wurtzite GaN with Y on 33.3% of the cation sites, (0001) film at -2% biaxial strain, one quasi-random Ga32Y16N48 cell by GGA-PBEsol (remark: the same calculation in r2SCAN+rVV10 missed its lab check) -> ion-clamped dielectric constant perpendicular to c 6.53, ion-clamped dielectric constant parallel to c 6.63
(110)-stacked superlattice of perovskite-structured SrTiO₃ and BaZrO₃, 1 and 1 cation planes in turn, stress-free, space group Fmm2, pseudocubic axes a ≤ b, single domain at 0 K and fixed strain by GGA-PBEsol (remark: the same calculation in r2SCAN+rVV10 missed its lab check; the cell is polar, so this may be a frozen ferroelectric's response; omits the quantum motion that keeps real SrTiO3 non-polar) -> out-of-plane εr between E = ±1 MV/cm 62.6, change in cross-plane polarization from 0 to 1 MV/cm 5.45 μC cm⁻², out-of-plane ESD at 1 MV/cm 2.71 J/cm³
bare (110)-oriented molybdenum surface, C atom (in C8H24N4Ta; bonded to 3 H and N; one of 8 alike) of reacted Ta(NMe2)5 (split into C8H24N4Ta (on Mo) and C2H6N (on Mo)), coverage 0.89 per nm² by r²SCAN on r²SCAN+rVV10 geometries (remark: other products may be lower) -> initial-state Bader charge of C (no core hole) 0.44 e, CLS_max − CLS_min for C 1s over like atoms (initial state) 1.14 eV
the gas-phase reaction Al(C2H5)Cl2 → AlHCl2 + C2H4 by r²SCAN+rVV10//PBE0-D3(BJ) (remark: the same calculation in ωB97M-V missed its lab check on main-group barriers; the saddle lies below the separated products) -> activation enthalpy at 298 K (one step) 136.3 kJ/mol
Cu_6 adsorbed on O-for-N substituted TiN(111) (the next N layer fully replaced by O), lowest form found, unreacted with the surface by r²SCAN+rVV10 (remark: this method missed its lab check; an idealized termination) -> binding energy per atom relative to isolated adatoms (positive = bound) 0.78 eV, reaction energy for cluster(N) → cluster(N−1) + isolated adatom, all adsorbed 1.42 eV, energy per atom relative to the bulk metal 1.36 eV, per-atom atomization energy of the supported cluster, to free atoms and the bare surface 2.78 eV, splitting energy into 4-atom + 2-atom adsorbed clusters 2.13 eV, splitting energy into 3-atom + 3-atom adsorbed clusters 1.70 eV
gas-phase reaction SiCl3(StBu) → SiCl3 + StBu by a collision-limit estimate on ωB97M(2)//PBE0-D3(BJ) (remark: not checked against measurements) -> upper-bound log10 k(p→∞) at 200 °C, with k in s⁻¹ -21.1, upper-bound log10 k(p→∞) at 300 °C, with k in s⁻¹ -14.0, upper-bound log10 k(p→∞) at 400 °C, with k in s⁻¹ -9.0
clean AlAs(110), band of the antisymmetric C-H stretch of CH3 bonded to C (6 modes per cell) at the reacting site after the step AsH2C(CH3)3(g) → AsHC(CH3)3* + H* (at two bonded surface atoms (bare Al and bare As)), 1.4 nm² cell by GGA-PBEsol (remark: not checked against measurements; the product may have lower forms; rough, from few k-points) -> in-plane infrared intensity Ix + Iy per cell 84 km/mol
tetragonal (P42/nmc) HfO2 with Y on 3.12% of the cation sites and Ta on 3.12% of the cation sites, stress-free, one quasi-random Hf30YTaO64 cell by r²SCAN+rVV10 (remark: this method missed its lab check; the cell is held, and may deform if free) -> mean strain-clamped static permittivity, electronic plus ionic 78.4, lowest principal static dielectric constant at constant strain 17.9, middle principal static relative permittivity at fixed strain 97.6, largest principal static dielectric constant at fixed strain 119.6
the gas-phase reaction Si(NSi2H6)(OMe)3 → Si(OMe)3 + NSi2H6, NSi2H6: disilylamido by PBE0-D3(BJ) (remark: not checked against measurements) -> bond dissociation enthalpy at 298 K 494.2 kJ/mol, entropy of reaction at 298 K and 1 bar 205 J/(mol K)
bare W(110), reaction HfCp(NMe2)3 → C11H22HfN3* + H* (by C-H scission; HfCp(NMe2)3 = (cyclopentadienyl)tris(dimethylamido)hafnium) at a full inhibitor layer of benzenethiol (bound by PhSH → C6H5* + S* + ½ H2; 2.0 per nm²), 1.48 nm² cell by rev-vdW-DF2//r²SCAN+rVV10 (remark: not checked against measurements; a product has no bond to the surface, and might desorb) -> energy change of reaction from isolated reactants to adsorbed products -0.47 eV
regular network Hf-O bond near the interface of a-InGaZnO₄ with an a-HfO₂ overlayer, 2.3 Å into the amorphous HfO2 from interface 1, total charge 0, reaction: Hf-O + H2 → Hf-H + H-O by RPBE + transition-state theory with a kT/h prefactor (remark: one path at one site in one model; not checked against measurements) -> log10 of the ZPE-corrected forward rate constant in s⁻¹ at 125 °C 9.5, log10 of the ZPE-corrected forward rate constant in s⁻¹ at 400 °C 11.1, base-10 logarithm of the reverse rate constant (s⁻¹) including zero-point energy at 125 °C 10.8, base-10 logarithm of the reverse rate constant (s⁻¹) including zero-point energy at 400 °C 11.9
amorphous HfO2 with 6.7 OH per nm², N atom (in C8H25N4Sn; bonded to 2 C and Sn; accepting an H bond from O) of reacted Sn(NMe2)4 (turned into C8H25N4Sn (with H from the slab, on Hf and O)), coverage 0.84 per nm² by r²SCAN on r²SCAN+rVV10 geometries (remark: one small patch, and a learned potential made the glass; other products may be lower) -> initial-state Bader charge of N (no core hole) -1.25 e, QTAIM charge of N in the presence of the core hole, including the hole's charge -1.19 e, increase in the adsorbate's Bader electron population with the core hole (an overestimate of the charge transfer) 0.16